First-principles data

formula & symmetry & system & functional & remark & calculated band gap [eV] & expt. \\
\hline
GeSnO3 & Amm2 & - & HSEsol & - & 2.21 & - \\
ordered Zr0.75Hf0.25S2 & P-4m2 & - & HSE06@PBE & - & 1.79 & - \\
ThOs2Si2 & I4/mmm & +1.5% uniaxial strain parallel to [001] & DFT (PBEsol) & - & 0.00 & - \\
CoCuIn & P3m1 & +1% equibiaxial strain in (0001), other strain components zero & DFT-LDA & - & 0.00 & - \\
ordered CsPbCl0.5Br2.5 & Fmm2 & ε_biax = -2.4% in the (010) plane & DFT-LDA & - & 1.36 & - \\
MgVHg6 & P-6m2 & - & DFT (PBE) & - & 0.00 & - \\
gallium phosphide (GaP) & F-43m & fixed InP cell & HSE06 hybrid DFT & - & 0.53 & unstrained GaP (phase not stated): band gap = 2.24 eV (indirect, approximate) \\
NaBiSSe & I41md & ε_biax = -0.5% in the (110) plane & HSE06@PBE & doubtful: the k-points may have missed a band edge, or a crossing of bands & 1.05 & - \\